Simulation summary

When a film, in (110) orientation, of MgMnRhPt (thickness ≈ 9 Å, Li substituted for the outermost Mg) is calculated with PBEsol, the spin polarization ratio near the Fermi energy is 36.76 % and the max. atomic spin moment ms is 3.853 μ_B.

We ran HSE06 on Mg2Cd3SeSTe3 in C2221 and found that its density ρ is 4.679 g/cm^3, its ⟨dNN⟩ is 2.690 Å, its lattice constant a is 6.310 Å, its unit-cell parameter b is 31.36 Å, its cell length c is 6.309 Å and its average nearest-neighbor distance around Se (CN = 4) is 2.687 Å.

We ran r2SCAN+D3(BJ) on RhTeBr in P3m1 and found that its lattice constant a is 3.738 Å, its cell length c is 6.223 Å, its density ρ is 6.845 g/cm^3, its ⟨dNN⟩ is 2.601 Å and its average interlayer distance d is 6.223 Å.

When SrGe2O5 in P-1 is calculated with evGW0@r2SCAN, the energy at which optical absorption first reaches 10 per micrometre is 6.127 eV, the R(589 nm) is 8.919 %, the real part of the complex refractive index at 589 nm is 1.852, the extinction coefficient k at 589 nm is 0.000, the real part of the complex refractive index at 193 nm is 2.176 and the extinction coefficient k at 193 nm is 0.201.

When the Ti3MoCo2(101) surface in P4/mmm (11.4-Å-thick slab) is calculated with r²SCAN, the surface energy γ is 2.7 J m-2.

We ran r²SCAN on sulfur at the oxygen position in UOTe in P4/nmm (sublattice concentration 1/8) (remark: doubtful: the cells may be in different spin or electronic states, so their differences needn't come from the stated change) and found that its electronic density of states near the Fermi level (within about 0.4 eV) is 0.527 states/eV per atom and its spin polarization ratio near the Fermi energy is 89.09 %.

We ran SOGGA on the Mg2Zn3Se4Te(11-20) surface in R3m (4.1-Å-thick slab) and found that its surface energy γ is 0.3 J m-2.

When the HfFePtAl(110) surface in F-43m (6.6-Å-thick slab) is calculated with PBEsol (remark: doubtful), the electronic density of states near the Fermi level (within about 0.2 eV) is 0.694 states/eV per atom, the spin polarization ratio near the Fermi energy is -31.69 % and the max. atomic spin moment ms is 1.801 μ_B.

We ran r²SCAN on a neutral Zr-on-Sn antisite in ZrAuInSn in Pmmm (32-atom cell, from the pure elements) and found that its E_f is -0.5 eV.

We ran HSE06 on the Ti3Ir2NiInAl2(010) surface in Amm2 (18.7-Å-thick slab) (remark: doubtful: it includes the strain energy of another functional's geometry) and found that its surface energy γ is 2.9 J m-2.

We ran HSE06 on the In3AsSb2(100) surface in C2/m (9.1-Å-thick slab) (remark: doubtful: it includes the strain energy of another functional's geometry) and found that its surface energy γ is 0.3 J m-2.

We ran r2SCAN+D3(BJ)-ATM on the (10-10) surface of ScAgTe2 in P-3m1 (10.8 Å film) and found that its IP is 5.3 eV.

When tellurium at the sulfur position in Ag2HgSiS2Se2 in Fmm2 (sublattice concentration 1/8) is calculated with r²SCAN, the energy of substitution is 0.7 eV.

We ran LDA on Ba2ZnBi2 in Ibam (remark: doubtful: it includes the strain energy of another functional's geometry) and found that its ΔHf is -0.8 eV per atom.

We ran r2SCAN+D3(BJ) on a neutral F vacancy (site 2 of 3) in PdF5 in C2/c (36-atom cell) and found that its average outward displacement of the defect's nearest neighbors is 0.070 Å and its largest displacement of a host atom is 0.230 Å.

We ran BEEF-vdW on tantalum at the vanadium position in α-TeVO4 in P2_1/c (sublattice concentration 1/8) (remark: doubtful) and found that its theoretical width of the largest electronic gap close to EF is 1.286 eV.

We ran PBEsol+DMFT on the neutral nitrogen vacancy (site 2 of 5) in Zr5V2C2N5 in P1 (28 atoms/cell) (remark: doubtful: the cells may differ in a second way, such as a distortion that only some of them made, so their differences needn't come from the stated change) and found that its maximum PM-phase persistent d-shell moment is 0.362 μ_B and its largest equal-time local magnetic moment of any d shell is 1.848 μ_B.

When a neutral Sc vacancy in MgSc2Hf in P4/mmm (48-atom cell) is calculated with PBEsol, the electronic density of states near the Fermi level (within about 0.4 eV) is 1.075 states/eV per atom.

When the AgCuNiSn(010) surface in P2_1/m (4.3-Å-thick slab) is calculated with vdW-DF2, the workfunction is 4.6 eV.

When the CeRuAsO(100) surface in P4/nmm (6.1-Å-thick slab) is calculated with PBEsol, the magnetic moment is 0.1 μ_B/atom.

When the neutral germanium vacancy (site 2 of 15) in Ge15C in P1 (32 atoms/cell) is calculated with r²SCAN, the electronic density of states near the Fermi level (within about 0.4 eV) is 0.175 states/eV per atom.

When Sr2CuB2O6 in P21/c is calculated with DSH (remark: doubtful), the theoretical width of the largest electronic gap close to EF is 7.096 eV.

We ran OFR2 on lead at the nickel position in ilmenite-type NiTiO3 (sublattice concentration 1/8) (remark: not the ground state; doubtful: it includes the strain energy of another functional's geometry) and found that its energy of substitution is 1.1 eV.

We ran HSE06 on the BaNi2Ge(10-10) surface in P6_3/mmc (10.7-Å-thick slab) and found that its theoretical Eg is 0.0 eV.

We ran PBEsol on a neutral aluminum-on-gold antisite (12-fold site) in Au4Ag3Al in P4/mmm (32 atoms/cell) and found that its electronic density of states near the Fermi level (within about 0.4 eV) is 0.272 states/eV per atom.

When the Rh3Ga(111) surface in Pm-3m (13.1-Å-thick slab) is calculated with OFR2, the electronic density of states near the Fermi level (within about 0.2 eV) is 1.278 states/eV per atom.

When a neutral tantalum-on-nickel antisite in TaCo2Ni in P4/mmm (relative to the pure elements, supercell of 32 atoms) is calculated with PBEsol, the E_f is 1.6 eV.

When LaY5N6 in C2/m is calculated with r²SCAN, the V/N is 15 Å³ per atom.

When selenium at the tellurium position in kotulskite (PdTe) (sublattice concentration 1/16) is calculated with PBEsol, the electronic density of states near the Fermi level (within about 0.4 eV) is 0.517 states/eV per atom.

When the MnBSi(010) surface in P2_1/m (7.1-Å-thick slab) is calculated with LDA, the electronic density of states near the Fermi level (within about 0.2 eV) is 0.553 states/eV per atom, the spin polarization ratio near the Fermi energy is -10.17 % and the max. atomic spin moment ms is 1.034 μ_B.

When In2AsPS6 in Imm2 is calculated with HSE06, the ΔHf is -0.2 eV per atom.

When gallium at the tin position in TiSnSe4 in P-3m1 (sublattice concentration 1/8) is calculated with r2SCAN+D3(BJ), the lattice constant a is 3.680 Å, the cell length c is 24.37 Å, the mean dopant-site bond length (CN = 6) is 2.596 Å and the lattice volume change on a per-atom basis is -1.562 %.